First-principles data

Nb2TaC3 (space group Immm) by SOGGA → near-Fermi-level density of states (DOS, window half-width ≈ 0.2 eV) 0.326 states/eV per atom
SnInSb (space group P3m1), uniaxial ε_[0001] = +1.5%, ε<sub>⊥</sub> = 0 by HSEsol+SOC → near-Fermi-level density of states (DOS, window half-width ≈ 0.2 eV) 0.303 states/eV per atom, average v<sub>F</sub> 10.45 10⁵ m/s, strain energy 1.210 meV/atom, uniaxial stress (tension positive) 0.884 GPa
SnSiGe<sub>2</sub> (space group P3m1), 1.5 GPa by r2SCAN meta-GGA → near-Fermi-level density of states (DOS, window half-width ≈ 0.2 eV) 0.052 states/eV per atom
AlB2-type NbB2 (space group P6/mmm) by rev-vdW-DF2 → near-Fermi-level density of states (DOS, window half-width ≈ 0.2 eV) 0.349 states/eV per atom, average v<sub>F</sub> 8.174 10⁵ m/s
ZnRu<sub>2</sub>V (space group Fm-3m), 10 GPa by r2SCAN-L → near-Fermi-level density of states (DOS, window half-width ≈ 0.2 eV) 0.888 states/eV per atom, average v<sub>F</sub> 3.317 10⁵ m/s
MoNb<sub>4</sub>C<sub>2</sub>N<sub>3</sub> (space group P-6m2) by HSE06 hybrid DFT → near-Fermi-level density of states (DOS, window half-width ≈ 0.2 eV) 0.287 states/eV per atom
Ta<sub>2</sub>WS<sub>5</sub>Te (space group Cm) by r2SCAN meta-GGA → near-Fermi-level density of states (DOS, window half-width ≈ 0.2 eV) 0.293 states/eV per atom
BiVNbTi (space group I4/mmm), +1% biaxial strain in (100), no Poisson relaxation by MGGAC → near-Fermi-level density of states (DOS, window half-width ≈ 0.2 eV) 0.713 states/eV per atom
TaSi<sub>3</sub>C<sub>4</sub> (space group R3m) by r2SCAN+rVV10 → near-Fermi-level density of states (DOS, window half-width ≈ 0.2 eV) 0.306 states/eV per atom
GaAl<sub>2</sub>PBi<sub>2</sub> (space group P3m1) by DFT-LDA → near-Fermi-level density of states (DOS, window half-width ≈ 0.2 eV) 0.093 states/eV per atom
CuNiIr (space group I4mm), 7.5 GPa by HSE06 hybrid DFT → near-Fermi-level density of states (DOS, window half-width ≈ 0.2 eV) 0.693 states/eV per atom, average v<sub>F</sub> 4.007 10⁵ m/s
InCuAg (space group I4mm) by HSEsol → near-Fermi-level density of states (DOS, window half-width ≈ 0.2 eV) 0.198 states/eV per atom, average v<sub>F</sub> 13.89 10⁵ m/s
Rh<sub>2</sub>TaMg (space group P4/mmm), with the lattice vectors of MgWRh<sub>2</sub> by TM → near-Fermi-level density of states (DOS, window half-width ≈ 0.2 eV) 0.747 states/eV per atom, average v<sub>F</sub> 5.265 10⁵ m/s
Nb2W3Ta4 (space group P-3m1) by AM05 → near-Fermi-level density of states (DOS, window half-width ≈ 0.2 eV) 0.945 states/eV per atom
Ni<sub>3</sub>Rh<sub>2</sub> (space group Immm), under biaxial strain of -0.5% in the (100) plane by HSE06 hybrid DFT → near-Fermi-level density of states (DOS, window half-width ≈ 0.2 eV) 0.351 states/eV per atom, spin polarisation in the vicinity of the Fermi level -37.44 %, largest local magnetic moment (spin contribution) 1.162 μ_B, strain energy -14.47 meV/atom, average in-plane stress (σ<sub>xx</sub> + σ<sub>yy</sub>)/2 (tensile > 0) -0.021 GPa
HfRhPtIn (space group I-4m2) by HSE12s → near-Fermi-level density of states (DOS, window half-width ≈ 0.2 eV) 0.124 states/eV per atom